Simulation summary

HSE06 run on C₁₈H₁₄N₂O₃S (space group #2) finished: calculated minimum vertical gap between the valence and conduction bands = 2.91 eV, calculated band gap with SOC = 2.91 eV
r2SCAN run on YRh₄Al₈ (space group #139) finished: principal EFG component V_zz at the Y site = 4.76 ×10²¹ V/m², Y quadrupolar asymmetry parameter η_Q = 0.00, principal EFG component V_zz at the Rh site = -6.54 ×10²¹ V/m², Rh quadrupolar asymmetry parameter η_Q = 0.28
r2SCAN+rVV10 run on Tl₃PaU₂Te₆ (space group #12) finished: electron occupation of the 6d subshell per uranium atom = 2.3, electron occupation of the 5f subshell per uranium atom = 3.1, barycentre of the filled part of the U 5f band referenced to the Fermi energy = -0.96 eV, electron occupation of the 5s subshell per tellurium atom = 1.6, barycentre of the filled part of the Te 5s band referenced to the Fermi energy = -11.73 eV, electron occupation of the 5p subshell per tellurium atom = 4.3
r2SCAN run on Rh₆Zn₅In (space group #71) finished: bare intraband plasma frequency ħω_p = 6.24 eV, minimum unscreened ħω_p over polarizations = 6.05 eV, lowest plasmon energy = 18.72 eV, solar absorptance at zero transmittance = 38 %, visible light transmission (VLT) through a 10 nm film = 28 %, spectral extent of optical hyperbolicity = 0.00 eV
r2SCAN+rVV10 run on Ba2US6 (space group P42/nmc) (remark: elastically unstable) finished: ρ = 5.02 g/cc
HSE06 run on NaSH (space group P21/m) finished: calculated minimum vertical gap between the valence and conduction bands = 4.42 eV, calculated band gap with SOC = 4.40 eV
r2SCAN run on Y3Pd2In4 (space group P-6) finished: electron occupation of the 4d subshell per yttrium atom = 2.0, barycentre of the filled part of the Y 4d band referenced to the Fermi energy = -2.20 eV, electron occupation of the 4d subshell per palladium atom = 9.3, barycentre of the filled part of the Pd 4d band referenced to the Fermi energy = -3.45 eV, electron occupation of the 5s subshell per indium atom = 1.1, barycentre of the filled part of the In 5s band referenced to the Fermi energy = -5.98 eV
r2SCAN run on Ti₃Cu₂Zn (space group #10) finished: electron occupation of the 3d subshell per titanium atom = 3.1, barycentre of the filled part of the Ti 3d band referenced to the Fermi energy = -1.59 eV, electron occupation of the 3d subshell per copper atom = 9.6, barycentre of the filled part of the Cu 3d band referenced to the Fermi energy = -3.45 eV, electron occupation of the 3d subshell per zinc atom = 9.9, barycentre of the filled part of the Zn 3d band referenced to the Fermi energy = -7.30 eV